We ran PET-OMat-S (machine-learned potential) on Ni3Pd in P4/mmm (remark: without LO-TO splitting) and found that its top optical phonon is 270 cm-1.
When titanium dioxide in P3221 (+1.6% strain applied along the [1-100] axis) is calculated with GLLB-SC, the mean electron mass is 1.42 m_e. When unstrained TiO2 (anatase, I41/amd) is measured, the electron mass is 1 m_e (single crystal).